Computed values

PET-OMat-S (machine-learned potential) predicts that Pd3NiGeSi3 (Pm) has an average volume per atom of 15 Å^3/atom.

PBEsol predicts that triclinic CuAlPt2F12 (P-1) has an average volume per atom of 12 Å^3/atom.